DFT results

We ran optB86b-vdW on LiBiTeO6 [R3] and found that its formation energy per atom is -1.13 eV atom⁻¹.
When CaAl2Si2 [P-3m1] is calculated with DFT (PBE), the formation energy per atom is -0.30 eV atom⁻¹.
We ran DFT (r2SCAN) on Na3ZnB5O10 [P21/c] and found that its formation energy per atom is -2.42 eV atom⁻¹.
We ran DFT (r2SCAN) on Ba2Rh3IrP4 [P-4m2] and found that its formation energy per atom is -1.07 eV atom⁻¹.
We ran DFT (r2SCAN) on Ni3Ga4 [P4/mmm] and found that its formation energy per atom is -0.35 eV atom⁻¹.
When K5Ir4Zn2As6 [I4/mmm] is calculated with r2SCAN+rVV10, the formation energy per atom is -0.47 eV atom⁻¹.
When Ca3AsBr3 [Pm-3m] is calculated with r2SCAN+rVV10, the formation energy per atom is -2.05 eV atom⁻¹.
We ran optB86b-vdW on La2RuI2 [R3m] and found that its formation energy per atom is -0.82 eV atom⁻¹.